| formula | case | theory | remark | result |
|---|---|---|---|---|
| a-InGaZnO4 model prepared by cooling at 3 K/ps | Ga atom (with a share of the trapped electrons; neighbours O at 1.87, 1.89 and 1.93 Å; nearest metal In at 2.67 Å; 3.57 Å from the defect) at interstitial H (charge -1; as a hydroxyl; nearest metals Ga at 2.4 Å, In at 2.5 Å, Zn at 2.6 Å, In at 2.6 Å and Ga at 3.5 Å) | HSE06 on r2SCAN geometries | such values missed their lab check; a learned potential made the glass; metals trap two of the electrons, and in HSE06 such forms are almost never as stable as charge +1; includes a lasting rearrangement of the glass | quadrupole coupling C_Q of ⁷¹Ga 16.1 MHz; field-gradient asymmetry η 0.65 |
| amorphous Ga2O3 | Ga atom (bonded to 4 O at 1.84 to 1.86 Å), defect-free, quenched sample 4 | LAK on r2SCAN geometries | such values missed their lab check; a learned potential made the glass | quadrupole coupling C_Q of ⁷¹Ga 13.2 MHz |
| amorphous gallium-zinc oxide (1:1 Ga:Zn) | Ga atom (bonded to 4 O; 3.44 Å from the defect) at interstitial H (charge -1; as H on metal; nearest metals Ga at 1.6 Å, Zn at 2.4 Å, Ga at 3.0 Å, Ga at 3.2 Å and Zn at 3.3 Å) | LAK on r2SCAN geometries | such values missed their lab check; a learned potential made the glass; usually not the lowest form at this charge | quadrupole coupling C_Q of ⁷¹Ga -13.7 MHz |
| amorphous In-Ga-Zn oxide (In:Ga:Zn = 1:2:1) | Ga atom (bonded to 5 O; to 4 O without the defect; 2.33 Å from the defect) at interstitial H (charge -1; as a hydroxyl; nearest metals Ga at 2.3 Å, In at 2.4 Å, Ga at 2.6 Å, Zn at 2.6 Å and In at 2.6 Å) | r2SCAN meta-GGA | such values missed their lab check; a learned potential made the glass; metals trap two of the electrons, and in HSE06 such forms are almost never as stable as charge +1; includes a lasting rearrangement of the glass | quadrupole coupling C_Q of ⁷¹Ga 15.5 MHz; field-gradient asymmetry η 0.77 |
| amorphous 2:1:1 indium-gallium-zinc oxide | Ga atom (bonded to 4 O at 1.85 to 1.97 Å), defect-free, melt-quenched sample 7 | r2SCAN with semicore states | such values missed their lab check; a learned potential made the glass | quadrupole coupling C_Q of ⁷¹Ga 31.8 MHz |
| amorphous 1:3:2 indium-gallium-zinc oxide | Ga atom (bonded to 4 O; 3.94 Å from the defect) at interstitial H (charge -1; as a hydroxyl; nearest metals Zn at 2.2 Å, Ga at 2.5 Å, Ga at 2.7 Å, In at 2.8 Å and Ga at 3.0 Å) | LAK on r2SCAN geometries | such values missed their lab check; a learned potential made the glass; it may ionize in a larger cell; metals trap two of the electrons, and in HSE06 such forms are almost never as stable as charge +1; includes a lasting rearrangement of the glass | quadrupole coupling C_Q of ⁷¹Ga -12.2 MHz |
| amorphous 3:1:2 indium-gallium-zinc oxide | Ga atom (bonded to 4 O; to 5 O without the defect; 3.35 Å from the defect) at interstitial H (charge -1; as H on metal; nearest metals Zn at 1.7 Å, Zn at 1.7 Å, In at 3.0 Å, In at 3.2 Å and Ga at 3.3 Å) | r2SCAN meta-GGA | such values missed their lab check; a learned potential made the glass; the structure isn't a minimum in HSE06; usually not the lowest form at this charge; includes a lasting rearrangement of the glass | quadrupole coupling C_Q of ⁷¹Ga -13.2 MHz; field-gradient asymmetry η 0.18 |
| amorphous 1:3:6 indium-gallium-zinc oxide | Ga atom (bonded to 4 O; 2.44 Å from the defect) at interstitial H (charge -1; as a hydroxyl; nearest metals Ga at 2.4 Å, Zn at 2.5 Å, Zn at 2.6 Å, Zn at 2.7 Å and Ga at 2.9 Å) | LAK on r2SCAN geometries | such values missed their lab check; a learned potential made the glass; metals trap two of the electrons, and in HSE06 such forms are almost never as stable as charge +1; includes a lasting rearrangement of the glass | quadrupole coupling C_Q of ⁷¹Ga 30.7 MHz |